DFT results

Within PBE, a neutral Ge vacancy (site 6 of 7) in Ge7S2SeTe4 (space group Cm) (42-atom cell, from the pure elements) is found to have a defect formation energy of 0.52 eV.

Neutral antisite cadmium on the gold sublattice in Li2AuCd (space group Fm-3m) (32-atom simulation cell, with respect to the elemental phases) was studied in PBE (remark: doubtful: it includes the strain energy of another functional's geometry), where its defect formation energy equals 0.94 eV.

Within PBEsol, a neutral magnesium monovacancy (site 2 of 7) in LiMg14Zr (space group Amm2) (32-atom simulation cell, with respect to the elemental phases) is found to have a defect formation energy of 0.94 eV.

Within optB88-vdW, neutral antisite silicon on the nickel sublattice in NiSi (space group Pmmn) (32-atom simulation cell, Ni-rich chemical potentials) (remark: doubtful: it includes the strain energy of another functional's geometry) is found to have a defect formation energy of 4.44 eV.

A neutral O vacancy (site 2 of 8) in SnSi2GeO8 (space group P1) (24-atom cell, from the pure elements) was studied in r2SCAN, where its defect formation energy equals 3.75 eV.

Within LDA, a neutral As vacancy in In3P2As (space group P3m1) (24-atom cell, from the pure elements) (remark: doubtful: it includes the strain energy of another functional's geometry) is found to have a defect formation energy of 2.60 eV.

A neutral S vacancy (site 4 of 7) in Nb2W2S7Se (space group P3m1) (36-atom cell, from the pure elements) was studied in PET-MAD-S 1.6 (machine-learned potential) (remark: doubtful: it includes the strain energy of another functional's geometry), where its defect formation energy equals 3.65 eV.

A neutral tungsten monovacancy (next to 5 Mo and 3 W) in W3Mo5 (space group C2/m) (32-atom simulation cell, Mo-rich chemical potentials) was studied in MACE-MPA-0 (machine-learned potential), where its defect formation energy equals 3.22 eV.

A neutral germanium monovacancy in SnGeO4 (space group Cmmm) (24-atom simulation cell, with respect to the elemental phases) was studied in PBEsol+D3(BJ) (remark: doubtful: it includes the strain energy of another functional's geometry), where its defect formation energy equals 11.84 eV.

Within PBE, a neutral oxygen monovacancy (site 1 of 4) in YNbO4 (space group P21) (24-atom simulation cell, with respect to the elemental phases) (remark: doubtful: it includes the strain energy of another functional's geometry) is found to have a defect formation energy of 5.17 eV.

Neutral antisite gold on the silver sublattice in AuAg (space group P-6m2) (36-atom simulation cell, Ag-rich chemical potentials) was studied in PBE, where its defect formation energy equals 0.05 eV.

Within PBE, a neutral nitrogen monovacancy (site 3 of 3) in In2Al3N5 (space group R-3m) (40-atom simulation cell, with respect to the elemental phases) (remark: doubtful) is found to have a defect formation energy of 4.15 eV.

A neutral lead monovacancy (site 1 of 3) in MgPbO2 (space group P4mm) (24-atom simulation cell, with respect to the elemental phases) was studied in PET-MAD-S 1.6 (machine-learned potential) (remark: doubtful: it includes the strain energy of another functional's geometry), where its defect formation energy equals 3.84 eV.

A neutral barium monovacancy (site 1 of 3) in Ba3HfTi2O9 (space group Cm) (30-atom simulation cell, with respect to the elemental phases) was studied in SevenNet-0 (machine-learned potential), where its defect formation energy equals 8.11 eV.

Within PBEsol, a neutral nitrogen monovacancy (site 2 of 6) in InGa5N6 (space group P3m1) (36-atom simulation cell, with respect to the elemental phases) (remark: doubtful: it includes the strain energy of another functional's geometry) is found to have a defect formation energy of 3.53 eV.

A neutral N vacancy (next to 4 In and 2 Y) in YIn3N4 (space group Pm-3m) (32-atom cell, from the pure elements) was studied in r2SCAN, where its defect formation energy equals 1.86 eV.

Neutral oxygen at an interstitial site in Al2AsSb (space group R3m) (28-atom simulation cell, with respect to the elemental phases) was studied in SevenNet-l3i5+D3(BJ) (machine-learned potential), where its defect formation energy equals -2.41 eV.

A neutral manganese monovacancy in MnS (space group R-3m) (28-atom simulation cell, S-rich chemical potentials) was studied in PET-OMat-S (machine-learned potential), where its defect formation energy equals -1.06 eV.

A neutral C interstitial in HfTa2Mo2C5 (space group C2/m) (30-atom cell, from the pure elements) was studied in PBE, where its defect formation energy equals 4.26 eV.

A neutral nitrogen monovacancy in Zr4Al2CN (space group P-3m1) (32-atom simulation cell, with respect to the elemental phases) was studied in rev-vdW-DF2 (remark: doubtful: it includes the strain energy of another functional's geometry), where its defect formation energy equals 4.87 eV.

Within PBE, a neutral oxygen monovacancy (site 1 of 2) in SiO2 (space group P6322) (36-atom simulation cell, Si-rich chemical potentials) is found to have a defect formation energy of 0.84 eV.

A neutral hafnium monovacancy in HfSiC2 (space group R3m) (28-atom simulation cell, with respect to the elemental phases) was studied in PBEsol, where its defect formation energy equals 7.31 eV.

Within PET-OMat-S (machine-learned potential), a neutral tantalum monovacancy in alpha-Ta2C (27-atom simulation cell, C-rich chemical potentials) is found to have a defect formation energy of 3.27 eV.

Neutral antisite aluminum on the indium sublattice (6-fold site) in In2GaAlO6 (space group Cm) (30-atom simulation cell, with respect to the elemental phases) was studied in PBE, where its defect formation energy equals -3.31 eV.

Within PBEsol, the neutral sulfur self-interstitial in Pb2SSe (space group R-3m) (28-atom simulation cell, with respect to the elemental phases) (remark: doubtful: it includes the strain energy of another functional's geometry) is found to have a defect formation energy of 0.78 eV.

Within vdW-DF, neutral antisite gallium on the phosphorus sublattice (next to 3 Al and 1 Ga) in GaAlNP (space group P3m1) ((0001) biaxial strain ε = +0.8%, 32-atom cell, relative to the pure elements) (remark: doubtful: it includes the strain energy of another functional's geometry) is found to have a defect formation energy of 2.68 eV.

Neutral hydrogen at an interstitial site in epsilon-Ti2N (space group P42/mnm) (24-atom simulation cell, Ti-rich chemical potentials) was studied in revPBE (remark: doubtful: it includes the strain energy of another functional's geometry), where its defect formation energy equals -0.30 eV.

Within PW91, a neutral O vacancy (next to 1 Ti) in tetragonal PbTiO3 (space group P4mm) (30-atom cell, from the pure elements) (remark: doubtful: it includes the strain energy of another functional's geometry) is found to have a defect formation energy of 4.85 eV.

Within PBE, neutral antisite iridium on the manganese sublattice in Mn3Ir (space group P63/mmc) (24-atom simulation cell, Ir-rich chemical potentials) (remark: doubtful: the run may have ended in a false, metastable or unconverged electronic or spin state) is found to have a defect formation energy of -0.36 eV.

Within WC, neutral antisite vanadium on the hafnium sublattice in C15 HfV2 (space group Fd-3m) (24-atom simulation cell, V-rich chemical potentials) (remark: doubtful: it includes the strain energy of another functional's geometry) is found to have a defect formation energy of 0.67 eV.

A neutral tungsten monovacancy in WMo3N4 (space group P-3m1) (32-atom simulation cell, with respect to the elemental phases) was studied in RPBE (remark: doubtful: it includes the strain energy of another functional's geometry), where its defect formation energy equals -1.45 eV.

A neutral zinc monovacancy (site 1 of 4) in MgZn4O5 (space group R3m) (30-atom simulation cell, with respect to the elemental phases) was studied in PBEsol, where its defect formation energy equals 5.52 eV.